DFT results

## α-cristobalite SiO2(101) surface with 4.9 single silanol groups/nm², reaction O-Ta(NMe2)4* → O-Ta(NMe2)2(NMeCH2)* + HNMe2 (hydrogen transfer between ligands; following O-H* + Ta(NMe2)5 → O-Ta(NMe2)4* + HNMe2; the grafted Ta is bonded to one O of the surface), 1.63 nm² cell
r²SCAN+rVV10 results
zero-point correction to the activation barrier: -0.14 eV
zero-point correction to the reaction energy (to the separated products): -0.05 eV

## solid Ca(C9H10BN6)2 (C9H10BN6 has SMILES c1cnn([BH-](n2cccn2)n2cccn2)c1), molecular crystal, space group P21/c, 4 formula units per primitive cell, hypothetical packing copied from the Sr analogue
r²SCAN-D4//rev-vdW-DF2 results
remark: the same calculation in rev-vdW-DF2 missed its lab check on differences between like compounds; melting and decomposition are ignored; this method overstates metal-organics' vapor pressures, on average over tenfold
log10 of the vapor pressure in Pa (25 °C): -6.3
log10 of the vapor pressure in Pa (125 °C): 0.1
log10 of the vapor pressure in Pa (175 °C): 2.3
log10 of the vapor pressure in Pa (225 °C): 4.0
sublimation temperature at a vapor pressure of 1 Torr: 444 K

## Sn on Ga's site near the interface of amorphous HfO2 on amorphous InGa3Zn2O8, 1.2 Å into the amorphous InGa3Zn2O8 from interface 1
TASK results
remark: one site in one model; shallow levels aren't counted; includes a wider rearrangement of the stack
stable charge across the gap of amorphous InGa3Zn2O8: 1 e

## InGaZnO4 in P2/m, Zn on Ga's site next to a vacancy of Ga, with its cations ordered, net spin 1 μB at charge -1 and 0 μB at charge -2
HSE06 + one-dimensional multiphonon theory results
remark: one charge is never the lowest (negative U); the spin is unsure; the pair isn't bound at some charges; one vibration describes it poorly; such values missed their lab check badly, and real capture can be far faster
direct multiphonon capture cross-section at 300 K (electron capture at charge -1): 2.7e-19 cm²
direct multiphonon capture cross-section at 150 K (electron capture at charge -1): 5.5e-21 cm²
direct multiphonon capture cross-section at 450 K (electron capture at charge -1): 1.3e-18 cm²
direct multiphonon capture coefficient at 300 K (electron capture at charge -1): 6.3e-12 cm³/s
activation energy of the capture cross-section near 300 K (electron capture at charge -1): 0.12 eV

## SiO2 on Si0.75Ge0.25(001) biaxially strained to the Si lattice constant, Si atom (bonded to 4 O at 1.60 to 1.65 Å; 4.8 Å from the defect's centre; 3.0 Å into the amorphous SiO2 from the interface) at interstitial H (charge +1; 4.8 Å into the amorphous SiO2 from the interface) in a stack
r²SCAN ΔSCF on HSE06 geometries results
remark: atoms' shifts narrowly missed their lab check; one small model of the interface; the alloy is an ordered stand-in; the frozen core made Si's shifts 12% too large in test molecules; includes this model's interface dipole
core-level Si 2p binding-energy shift (relative to the mean line inside the Si0.75Ge0.25 without the defect): 4.64 eV

## zinc-blende ZnS, missing Zn atom neighboring a Sn dopant on a Zn site (VZn–SnZn), in the lowest form on its migration path
PBEsol results
remark: a rival form or path lies close; not checked against measurements
relaxation volume (charge 0): 1.0 Å³

## amorphous TiSi2O6 network, one CH4 molecule, at one cell's bottleneck, in a ring of 1 Ti, 5 Si and 6 O atoms, centred 1.81 Å from the nearest atom of the undisturbed glass, closest contact H to O 2.07 Å
PBE0-D3(BJ) on r²SCAN+rVV10 geometries results
remark: not checked against measurements; a learned potential made the glass
barrier to permeation (highest point of the easiest path through the glass, relative to the free gas): 1.89 eV
barrier to diffusion (highest point of the easiest path through the glass, relative to the lowest site): 2.22 eV

## theta-Al2O3, missing Al atom neighboring a Fe dopant on an Al site (VAl–FeAl), in the lowest form on its migration path
PBEsol results
remark: a rival form or path lies close; the supercell may bias an open shell's anisotropy; not checked against measurements
lowest principal value of the elastic dipole (positive if it expands the crystal) (charge -3, Fermi level at the valence band top): -5.0 eV
middle principal value of the elastic dipole (positive if it expands the crystal) (charge -3, Fermi level at the valence band top): 10.4 eV
highest principal value of the elastic dipole (positive if it expands the crystal) (charge -3, Fermi level at the valence band top): 14.5 eV